First-principles data

Q: What does r2SCAN+rVV10 give for the (001) surface of La3N2 (space group C2/m)?
A: The surface formation energy is 0.96 J/m^2.

Task: estimate the HSE06+D3 result for GeSb₂Te₄ (space group No. 160).
Answer: theoretical band gap 0.20 eV

Q: What does DFT (r2SCAN) give for MgHfO3 (space group R-3)?
A: The ΔE_f is -3.41 eV atom⁻¹.

Q: What does r2SCAN+rVV10 give for AuBe5-type Cu₅Zr?
A: The net magnetization is 0.00 μB/atom.

Q: What does r2SCAN+rVV10 give for MoBi₈Sb₃S₁₆Br₄ (space group No. 2)?
A: The ρ_calc is 6.35 g/cm³, the signed distance to the hull of all other phases (positive above) is 60 meV atom⁻¹ and the atomization energy per atom is 3.30 eV atom⁻¹.

Task: estimate the DFT (r2SCAN) result for Ta₂CN (space group No. 123).
Answer: net magnetization 0.00 μB/atom

Q: What does DFT-PBEsol give for the (101) surface of SrSc2O4 (space group Pnma)?
A: The surface formation energy is 1.36 J/m^2.

Task: estimate the DFT (r2SCAN) result for Y4Ga2O9 (space group P21/c).
Answer: elongation of the Wulff polyhedron 1.176, particle flatness (Wulff model) 1.16, fraction of the Wulff shape covered by the predominant {hkl} family 61 %, average surface energy of the equilibrium crystal shape 1.09 J/m^2, formation energy E_f of 5 nm NPs -3.149 eV atom⁻¹ and degree of sphericity of the equilibrium crystal habit 0.86